Simulation summary

According to GGA-PBEsol, sphalerite-type AlN with Ca and Ge occupying 12.5% and 12.5% of the cation sublattice, respectively (stress-free, Al36Ca6Ge6N48 SQS supercell, one configuration) (remark: not checked against measurements) has an energy relative to the wurtzite phase of 29.1 meV per formula unit.